Calculated properties

LaWGe3 (#194) by r2SCAN meta-GGA → shear modulus 77.4 GPa, Young's modulus 192 GPa, Poisson ratio 0.24, density 9.06 g/cm³, hydrostatic bulk modulus 122 GPa, universal anisotropy index 0.00
HfSiTe4 (#36) by r2SCAN+rVV10 → bulk over shear modulus 1.39, longitudinal sound speed 2.95 km/s, transverse sound speed 1.79 km/s, mean sound speed 1.97 km/s, Debye temperature 191 K, minimum lattice thermal conductivity 0.38 W/(m K)
chlorothionite K2Cu(SO4)Cl2 by r2SCAN meta-GGA → net magnetic moment 0.10 μB/atom
BaV10S16 (#2) by r2SCAN meta-GGA → volume 18.8 Å³/atom
calcium bismuthide (#167) by r2SCAN shifted to the HSE06 gap+SOC → refractive index at long wavelengths 3.03, electronic permittivity 9.21, refractive index at 589 nm 3.65, birefringence at long wavelengths 0.064, birefringence at 589 nm 0.106, onset of direct absorption at 1 per μm 1.10 eV
BaPt4Au8 (#139) by r2SCAN meta-GGA → unscreened plasma energy of free electrons 4.37 eV, least unscreened plasma energy over polarisations 4.22 eV, plasmonic quality −ε1/ε2 at 633 nm 0.25, sunlight absorbed by an opaque piece 40 %, daylight through a 10 nm film 31 %, width of hyperbolic range 0.00 eV
K2Os3WO12 (#8) by HSE06 hybrid DFT → theoretical least direct gap 0.83 eV
K3MnPu2S6 (#12) by r2SCAN+rVV10 → sizes of spin moments (with spin-orbit coupling, Mn) 4.43 μB, sizes of spin moments (with spin-orbit coupling, Pu) 4.23 μB, net spin moment (with spin-orbit coupling) 13.69 μB per formula unit
Ce2SiO4Te (#57) by r2SCAN+U → bulk modulus 110 GPa
NaCuCrSe3 (P21/m) by r2SCAN meta-GGA → formation energy -0.77 eV/atom
TeSe2 (#1) by r2SCAN+rVV10 → electron density of states mass 0.31 m_e, effective density of conduction states at 300 K 4.4e+18 per cm³, distance to the next conduction band 0.66 eV, hole mass 0.30 m_e, hole density of states mass 1.6 m_e, effective density of valence states at 300 K 5e+19 per cm³
Fe2SnSb2 (#15) by r2SCAN meta-GGA → nearest neighbours (Fe–Fe) 2.45 Å, nearest neighbours (Fe–Sb) 2.59 Å, nearest neighbours (Fe–Sn) 2.67 Å
NdAuGe (#186) by r2SCAN meta-GGA → volume 22.7 Å³/atom
MnNbO4 (Pm) by r2SCAN+U → formation energy -2.53 eV/atom
Sn6As2Se3S (#12) by r2SCAN+rVV10 → resistivity times mean free path along worst axis 26.9 ×10⁻¹⁶ Ω m²
Cs2SnSe4 (#12) by r2SCAN+rVV10 → volume 37.6 Å³/atom